Simulation summary

P21/c ZrO2 with 3.12% of the cations replaced by Ge and 3.12% by Sn, zero pressure, one Zr30GeSnO64 SQS by r2SCAN+rVV10 → mean atomic charge of Ge from Bader analysis 2.51 e, mean atomic charge of Zr from Bader analysis 2.68 e, mean atomic charge of Sn from Bader analysis 2.60 e, mean atomic charge of O from Bader analysis -1.34 e